Simulation summary

amorphous Hf$_{41}$Si$_{11}$N$_{48}$ with one Hf atom replaced by La, mean of the per-site values
functional: DFT-r2SCAN
remark: not checked against measurements; a learned potential made the glass
substitutional formation energy referenced to bulk La and bulk Hf: 0.68 eV

reaction Rh(EtCp)(cod)* → Rh(cyclo[CH2CH2CHCHCH2CHCHCH])(EtCp)* + H* on Rh(111) precovered with 5.7 NH per nm², 1.57 nm² cell, cod: 1,5-cyclooctadiene
functional: harmonic transition-state theory on RPBE//rev-vdW-DF2
remark: may be too fast, as any rise to the separated fragments isn't counted; the reactant is unbound in this method, so this means little
log10 k$_{fwd}$ (s⁻¹) at 200 °C: -6.2
log10 k$_{fwd}$ (s⁻¹) at 300 °C: -2.9
log10 k$_{fwd}$ (s⁻¹) at 400 °C: -0.5

cristobalite-like GeSe2 (I-42d), Be on Ge's site
functional: DFT-HSE06
remark: a further charge may be stable
highest stable defect charge state: 0.00 e
lowest stable charge state q: -2 e

amorphous In-Ga-Zn oxide (In:Ga:Zn = 2:3:1), Zn atom (bonded to 4 O at 1.87 to 2.11 Å), defect-free, quenched sample 4
functional: LAK on r2SCAN geometries
remark: such values missed their lab check; a learned potential made the glass
⁶⁷Zn quadrupole coupling constant (C_Q): 29.2 MHz

fluorinated monoclinic HfO2(001), with 7.6 bridging F per nm², F atom (bonded to Mo; F-Mo 1.80 Å; one of 2 alike) of intact adsorbed MoF6, coverage 0.95 per nm²
functional: HSE06 ΔSCF on r2SCAN+rVV10 geometries
remark: its lab check passed, but had no case like this; one of several forms of this termination; the surface is metastable, as it has a lower form; partly dissociated, with a bond stretched by over 18%; at best metastable, as a reacted form is lower; less sure, as electrons probably drifted into a level that the hole pulls down
binding energy E$_{b}$ of the fluorine 1s level with respect to the vacuum level of the surface without adsorbates (calibrated to one measured line): 692.07 eV

OsAl (Pm$\bar{3}$m), freestanding 0.43 nm (111) film, 5 atomic planes, both outermost planes Al, [10$\bar{1}$] transport at 300 K
functional: DFT-r2SCAN
remark: not checked against measurements; magnetic here, unlike the bulk, perhaps spuriously; functionals differ widely on its moments
ballistic electrical conductance per unit transverse length: 5.38 G₀/nm
area-normalized ballistic conductance: 0.963 ×10¹⁵ S/m²
area-normalized ballistic conductance relative to bulk: 0.709
fraction of bulk conductivity at the same constant scattering time: 0.435
percentage of ballistic conductance carried by majority-spin electrons: 44 %

second Si–N cleavage intermediate of Si(OH)F$_{2}$-NHSiH$_{3}$ (SiN_x cluster model) in water with H$_{2}$PO$_{4}$⁻ as the attacking species, 3 further explicit waters, etchant at 1 mol/L, associative path; at this point: adduct
functional: B3LYP-D4/C-PCM
distance between the central Si and the leaving N: 1.956 angstrom

ordered Hf$_{0.5}$Zr$_{0.5}$O$_{2}$ (Pc), $\mathrm{Al_{Zr}}$–$\mathrm{F_{O}}$ center, polar o-phase, (001) planes stacked Hf/Zr/Hf/Zr, q = +1, spin state S = 1/2, O site with a first shell of 2 Hf + 1 Zr at d$_{avg}$ = 2.11 Å, local symmetry ~C1
functional: DD-PBE0 on HSE06 geometries
remark: a lower, rearranged state exists
net unpaired spin on all aluminum atoms combined: -0.01 electrons
net unpaired spin on all fluorine atoms combined: 0.00 electrons
net unpaired spin on all hafnium atoms combined: -0.01 electrons
net unpaired spin on all oxygen atoms combined: 1.02 electrons
net unpaired spin on all zirconium atoms combined: 0.00 electrons

rhombohedral YOF (R-3m), Se on O's site, in the growth that favours it most, with chemical potentials relative to the elements of 0 eV for Se and -2.71 eV for O
functional: r2SCAN with HSE06 band edges
remark: an unsure finite-size correction; not checked against measurements
formation energy at the VBM for charge state +6: -6.75 eV
formation energy at the VBM for charge state +5: -4.60 eV
formation energy at the VBM for charge state +4: -3.83 eV
formation energy at the VBM for charge state +3: -1.56 eV

periclase (MgO), $\mathrm{V_{O}}$ defect, spin state with total moment 0 μB for defect charge +2 and 1 μB for defect charge +1
functional: HISS
generalized coordinate change ΔQ, charge states +2/+1: 1.45 amu^½ Å
max. atomic displacement, +2/+1: 0.10 angstrom

antipolar orthorhombic (Pbca) ZrO2 with Ce on 6.25% of the cation sites, clamped to the polar phase's (111) plane at +1% biaxial strain, in its own lowest orientation, one quasi-random Zr30Ce2O64 cell
functional: r2SCAN+rVV10
remark: not checked against measurements
relative energy (polar Pca2_1 film = 0): -6.6 meV per formula unit

oxygen vacancy (V_O) in amorphous gallium zinc oxide with Ga:Zn = 1:5
functional: DD-PBE0
remark: a learned potential made the glass; not checked against measurements
inter-sample standard deviation of the +2/0 thermodynamic charge transition level, between the lowest-energy sites of each charge state: 0.20 eV

amorphous Ga-Zn-O with Ga:Zn = 2:1, Ga atom (neighbours O at 1.81, 1.83, 1.89 and 1.92 Å; nearest metal Ga at 2.72 Å; 3.09 Å from the defect) at interstitial H (charge +1; as a hydroxyl; nearest metals Zn at 2.3 Å, Ga at 2.4 Å, Zn at 2.8 Å, Ga at 3.0 Å and Ga at 3.1 Å)
functional: HSE06 ΔSCF on r2SCAN geometries
remark: not checked against measurements; a learned potential made the glass; without the cell's charged background, about 0.2 eV higher per unit of positive charge
Ga 2p core-level shift (CLS) from the mean Ga binding energy in the pristine film: 0.78 eV

Si$_{2}$CN$_{4}$ (Aea2), $\mathrm{Ru_{Si}}$ defect
functional: DFT-r2SCAN
shortest Ru–N bond length, q = +1: 1.85 angstrom
Ru off-site displacement, q = +1: 0.20 angstrom
shortest Ru–N bond length, q = 0: 1.88 angstrom
Ru off-site displacement, q = 0: 0.26 angstrom
shortest Ru–N bond length, q = -1: 1.98 angstrom
Ru off-site displacement, q = -1: 0.37 angstrom

zincblende GaP, $\mathrm{Au_{Ga}}$ defect, charge -2, atom: P with 3 Ga at 2.31 Å and 1 Au at 2.39 Å, 2.4 Å from the defect
functional: DFT-r2SCAN
ground-state Bader charge of P: -0.62 e
P Bader charge variation ΔQ with respect to the perfect lattice: 0.18 e

dimerized Si(100)-(2×1) with one terminal Si-I bond per dimer atom, etch step (*Si)2(*SiI)SiI + NH3(g) → (*Si)2(*SiI)Si(NH2) + HI(g) (NH3 replacing I), 1.18 nm² supercell
functional: transition-state theory on HSE06-D3(BJ)//r2SCAN+rVV10
remark: r2SCAN+rVV10 missed its lab check on barriers; a higher saddle may lie on the way; includes the strain of a crowded layer
log10 of the rate of passage through the TS in s⁻¹ per free site from the gas-phase reactant at 1 Torr and 25 °C: -9.1
log10 of the rate of passage through the TS in s⁻¹ per free site from the gas-phase reactant at 1 Torr and 250 °C: -4.5
log10 of the rate of passage through the TS in s⁻¹ per free site from the gas-phase reactant at 1 Torr and 600 °C: -2.0
log10 k (k in s⁻¹, reaction from the adsorbed state, 25 °C): -3.3
log10 k (k in s⁻¹, reaction from the adsorbed state, 250 °C): 2.0

pristine p(2×2)-reconstructed Ge(100) with buckled dimers, Si atom (bonded to 3 H and N; one of 3 alike) of intact adsorbed trisilylamine, surface coverage 0.78 nm⁻²
functional: r2SCAN ΔSCF on r2SCAN+rVV10 geometries
remark: not checked against measurements; at best metastable, as a reacted form is lower
ΔE$_{B}$(Si 2p3/2) relative to gaseous SiH$_{3}$(NSi$_{2}$H$_{6}$) (reference Si bound to 3 H and N): -0.71 eV
initial-state part of the Si 2p3/2 binding-energy shift relative to Si bonded to 3 H and N in gas-phase SiH$_{3}$(NSi$_{2}$H$_{6}$): 1.14 eV
final-state effect on the silicon 2p3/2 binding-energy shift relative to silicon bonded to 3 H and N in gas-phase SiH$_{3}$(NSi$_{2}$H$_{6}$): -1.85 eV

interfacial N-vacancy–H complex in the coherently strained Al$_{0.25}$Ga$_{0.75}$N/GaN(0001) heterostructure, 1.0 Å into the Al0.25Ga0.75N from interface 1, the Ga face, (0001), of GaN against Al0.25Ga0.75N
functional: DFT-HSE06
remark: one site in one model
M$_{tot}$ (spin) for charge state 0: 0.00 Bohr magnetons
d$_{min}$ of the H atom (bond to Ga, q = 0): 1.675 angstrom
IAO charge on the hydrogen atom (q = 0): -0.18 e

sapphire (Al$_{2}$O$_{3}$), $\mathrm{Ga_{Al}}$–$\mathrm{H_{i}}$ center, spin state with total moment 0 μB for defect charge -1 and 1 μB for defect charge -2
functional: DFT-HSE06
remark: from an extrapolated curve; such values missed their lab check
Franck–Condon relaxation energy in charge state -2 after a vertical transition from charge state -1: 1.68 eV
dimensionless Huang–Rhys coupling constant S for the defect relaxing in charge state -2 from its charge -1 geometry: 31

TaN (P$\bar{6}$2m), $\mathrm{Ni_{Ta}}$ defect, lowest-energy inequivalent site, rich limits bounded by the elemental phases or spontaneous vacancy formation, competing compounds not considered
functional: optB86b-vdW on r2SCAN geometries
remark: not checked against measurements; may not be converged with the cell's size
solution energy of Ni under Ta-rich conditions, relative to bulk Ni: 3.46 eV
solution energy of Ni under N-rich conditions, relative to bulk Ni: 0.77 eV

IrAl (Pm$\bar{3}$m), $\mathrm{Au_{Al}}$ defect
functional: PBEsol on r2SCAN geometries
remark: not checked against measurements; may not be converged with the cell's size
solution energy of Au relative to bulk Au and bulk Al: 2.78 eV

amorphous InGaZnO4 with 6.9 OH per nm², band of the bend of OH bonded to In and Zr (the lower in wavenumber of 2 such; one mode per cell) at the reacting site before the step O-ZrCl3* + H2O → O-ZrCl2(OH)* + HCl (earlier: ZrCl4 binds at O-H and loses Cl as HCl), 1.2 nm² cell
functional: rev-vdW-DF2
remark: such values missed their lab check in r2SCAN+rVV10; one small patch, and a learned potential made the glass; other bonds also changed, which the equation doesn't show
harmonic frequency: 985 cm^-1

2H-AlN, $\mathrm{Zn_{Al}}$–$\mathrm{Zn_{Al}}$ center, charge +1, spin 3/2, about Cs symmetry, nucleus: Al with 4 N at 1.87 to 1.91 Å, 1.91 Å from the atom with the most spin, mean of 2 alike, the lower in isotropic coupling's size of 2 such
functional: DFT-HSE06
remark: the isotropic part lacks core polarization
smallest-magnitude principal component of A(²⁷Al): -6.93 MHz
²⁷Al principal hyperfine constant A$_{ii}$ (middle in magnitude): -7.96 MHz
largest-magnitude principal value of the ²⁷Al hyperfine tensor: -8.01 MHz

amorphous In-Ga-Zn-O (In:Ga:Zn = 1:2:1), Ga atom (bonded to 5 O; 3.14 Å from the defect) at interstitial H (charge -1; as H on metal; nearest metals Ga at 1.5 Å, Zn at 2.3 Å, Ga at 3.1 Å, Ga at 3.2 Å and Ga at 3.2 Å)
functional: DFT-r2SCAN
remark: not checked against measurements; a learned potential made the glass; usually not the lowest form at this charge; without the cell's charged background, about 0.2 eV higher per unit of positive charge; with the core hole its sign may differ
initial-state gallium 1s core-electron binding energy minus its mean value in the film without defects: -0.38 eV
ΔE$_{B}$(Ga 1s, initial state) with respect to the same site in the defect-free cell: 0.07 eV